Calculated properties

Crystal & Space group & Case & Theory & Remark & Result \\
\hline
La$_2$Si$_2$O$_7$ (amorphous) & - & one triplet O2 molecule, at one cell's lowest site, centred 2.32 Å from the nearest atom of the undisturbed glass, closest contact O to O 2.76 Å & rev-vdW-DF2 on r²SCAN+rVV10 geometries & not checked against measurements; a learned potential made the glass; bonds of the glass change; the search can miss sites where the gas takes an electron or reacts & dissolution energy (referenced to the free gas, negative if favorable) 0.15 eV \\
the reaction Mo(N(CH3)2)4* → Mo(CH3NCH2)(N(CH3)2)3* + H* on Mo(110) precovered with 14.3 Al per nm² & - & 1.75 nm² cell & rev-vdW-DF2 & the barrier may be too high, as the path starts above the reactants' lowest state & C-H separation at the saddle point for the dissociating bond 1.95 Å; magnitude of the imaginary vibrational wavenumber at the saddle point, slab kept rigid 112 cm^-1; transition-state net Bader charge of the adsorbate -0.06 e; ΔE$_{ZPE}$‡ for the forward reaction -0.16 eV \\
gaseous TiCl3(NSi2H6) & - & name: trichloro(disilylamido)titanium & binary-encounter-Bethe (BEB) theory on G0W0 levels//ωB97X-D3(BJ) & not checked against measurements & electron-impact total ionization cross section (TICS) at 100 eV 22.8 Å²; electron-impact total ionization cross section (TICS) at 200 eV 17.6 Å²; electron-impact total ionization cross section (TICS) at 500 eV 10.1 Å²; electron-impact total ionization cross section (TICS) at 1000 eV 6.07 Å² \\
wurtzite BeO & P63mc & interstitial B, charge +3 & PBEsol & - & smallest eigenvalue of the on-site force-constant matrix of B 23.0 eV/Å²; on-site force constant of B along the intermediate principal axis 30.0 eV/Å²; B self-force constant along the stiffest principal axis 33.6 eV/Å² \\
adsorbed CHCHCCHO on Rh(100) & - & - & rev-vdW-DF2 & - & shortest C–Rh bond length between adsorbate and surface 2.01 Å; shortest O–Rh bond length between adsorbate and surface 2.12 Å; length of the C–H bond in the adsorbed state 1.10 Å; longest C-C bond length in the adsorbate 1.44 Å; length of the C–O bond in the adsorbed state 1.33 Å \\
orthorhombic antipolar Hf$_{0.5}$Zr$_{0.5}$O$_2$ (space group No. 61, Pbca) containing barium on 3.12% of its cation sites and charge-balancing oxygen vacancies on 1.56% of its O sites & - & clamped to the polar phase's (111) plane at -3% biaxial strain, in its own lowest orientation, one quasi-random Zr16Hf15BaO63 cell & LDA & not checked against measurements & ΔE vs. polar Pca21 film -35.0 meV per formula unit \\
clean (0001) surface of β-Si$_3$N$_4$ & - & surface N atom (bonded to 2 Si, and to Ti of the adsorbate; 0.2 Å below the adsorbate-free surface's top heavy atom) beside intact adsorbed Ti(OiPr)4, coverage 0.67 per nm² & r²SCAN+rVV10 & the surface is metastable, as it has a lower form & smallest bonded N–Si distance 1.70 Å; longest N-Si bond distance 1.75 Å; N–Ti bond length to the adsorbate 1.99 Å \\
amorphous In-Zn mixed oxide with a molar In-to-Zn ratio of 2:1 & - & Zn atom (bonded to 4 O at 1.93 to 2.09 Å), defect-free, quenched sample 5 & LAK on r²SCAN geometries & such values missed their lab check; a learned potential made the glass & ⁶⁷Zn quadrupolar coupling constant C_Q 29.5 MHz \\
a-InGaZnO (In:Ga:Zn = 2:3:1) & - & O atom (neighbours Ga at 1.81 Å (which has 4 O), In at 2.14 Å (5 O), In at 2.17 Å (4 O); 3.38 Å from the defect) at an O vacancy (charge 0; the missing O was bonded to 3 In; nearest metals In at 1.8 Å, In at 2.0 Å, In at 2.5 Å, Zn at 3.4 Å and Ga at 3.5 Å) & r²SCAN ΔSCF & not checked against measurements; a learned potential made the glass & O 1s BE shift vs. mean O BE of the defect-free film -0.76 eV \\
Ge–Si bond cleavage in GeH$_2$(SiH$_3$)-SiH$_3$ (a cluster model of SiGe) by HF$_2$⁻ in aqueous solution & - & no further explicit waters, etchant at 1 mol/L, direct path with no adduct & LC-ωPBE-D3(BJ)/SMD//B3LYP-D4 & this method missed its lab check; the change with temperature is unreliable; with so few waters the barrier may be far off; ωB97M-V's barriers for Ge and SiGe are far above those from measured etch rates & log10 of the per-bond transition state theory rate in s⁻¹ at 80 °C in 1 M etchant -10.9 \\
Zr$_2$Al$_2$O$_7$ (amorphous) & - & reaction Zr-O + H2 → Zr-H + H-O of one molecule with one Zr-O bond, at one 2.23 Å bond picked for a low transition state, with the attacked Zr bonded to 7 O, and the leaving O to 3 Zr at angles of 87° and 146° to the bond & transition-state theory on r²SCAN+rVV10 & not checked against measurements; a learned potential made the glass; other bonds change too; the search is unsure in glasses with a metal; no tunnelling or back reaction & lg k at 400 °C (rate constant k in s⁻¹, reactant molecule already beside the bond) 10.3; reaction rate per bond at 400 °C in equilibrium with a gas reservoir at 1 bar (log10 of the value in s⁻¹) -1.8; lg k at 900 °C (rate constant k in s⁻¹, reactant molecule already beside the bond) 11.3; reaction rate per bond at 900 °C in equilibrium with a gas reservoir at 1 bar (log10 of the value in s⁻¹) 1.6 \\
O vacancy with added F near the interface of SiO$_2$ on the polar faces of Al$_{0.25}$Ga$_{0.75}$N & - & 1.0 Å into the amorphous SiO2 from interface 1, the metal face, (0001), of Al0.25Ga0.75N against SiO2 & HISS & one site in one model; includes a wider rearrangement of the stack; not checked against measurements & F binding energy E$_b$ (free-atom reference, E$_F$ at the Al$_{0.25}$Ga$_{0.75}$N VBM, positive = bound) 4.32 eV; fluorine binding energy referenced to the isolated atom (Fermi energy at the center of the Al$_{0.25}$Ga$_{0.75}$N bandgap, positive if favorable) 6.62 eV \\
WO$_3$ (amorphous) & - & reaction W-O + NH3 → W-NH2 + H-O of one molecule with one W-O bond, at one 1.7 Å bond picked as typical, with the attacked W bonded to 5 O, and the leaving O to 1 W & rev-vdW-DF2 on r²SCAN+rVV10 geometries & the same calculation in r2SCAN+rVV10 missed its lab check on reaction energies; a learned potential made the glass; its cells are open ones, with large voids; the search is unsure in glasses with a metal; the attacked bond doesn't fully break & ΔE$_r$ with respect to the isolated gas molecule and the empty glass host (exothermic if < 0) -0.35 eV \\
o-hafnia & Pca2$_1$ & H interstitial complexed with Y replacing Hf (H$_{i}$–Y$_{Hf}$), in its lowest form at each charge & DD-r²SCAN & not checked against measurements & lowest eigenvalue of the elastic dipole tensor in charge state 0 (positive for lattice expansion) 8.8 eV; P$_2$ (q = 0), elastic dipole tensor eigenvalue with P$_1$ ≤ P$_2$ ≤ P$_3$ (positive for expansion) 12.1 eV; elastic dipole tensor, max. principal value (q = 0, > 0 for expansion) 13.9 eV \\
Sn–N bond scission by HCl(aq) in the Sn(OH)$_3$-NHSn(OH)$_3$ cluster model of an oxidized Sn nitride surface & - & 3 further explicit waters, etchant at 1 mol/L, its parts already together, a path on which the metal first binds the new group & ωB97M-V/C-PCM//B3LYP-D4 & this method missed its lab check; the metal has fewer neighbors than in many solids, so may react far more easily than its film; the metal may hold too few waters; ωB97M-V's barriers on metals are below measured ones; forms with a further bridge, which can be much lower, were left out & Gibbs free energy barrier at 25 °C (largest rise from the reactants or any preceding minimum) 72.1 kJ mol⁻¹; log10 of the per-bond transition state theory rate in s⁻¹ at 25 °C with 1 M preformed etchant complex 0.2 \\
•C≡Si3 center with Cl added close to the interface of Al$_2$O$_3$ with (0001)-oriented 4H-SiC & - & 1.0 Å into the 4H-SiC from interface 2, the C face, (000-1), of 4H-SiC against Al2O3 & HSE06 & one site in one model; shallow levels aren't counted; a lower structure may be missing; includes a wider rearrangement of the stack; involves a charge that breaks a bond of the interface's own; the carrier is trapped on other atoms nearby & stable charge state q at E$_F$ = E$_V$ (4H-SiC) 0.00 e; stable defect charge in the n-type limit (E$_F$ = E$_{CBM}$) of 4H-SiC -2 e \\